Compound	System	Method	Remark	Core-level Ru 3d5/2 binding-energy shift (relative to the substrate's own line) [eV]
bare, unpassivated (110) RuAl	surface Ru atom (bonded to 6 Al and 4 Ru, and to Mg of the adsorbate; level with the adsorbate-free surface's top heavy atom; one of 2 alike) beside reacted MgCp2 (split into C5H5Mg (on Al and Ru) and C5H5 (on Ru)), coverage 1.00 × 10¹⁴ cm⁻²	RPBE ΔSCF on r²SCAN+rVV10 geometries	its lab check passed, but had no case like this; other products may be lower	-0.15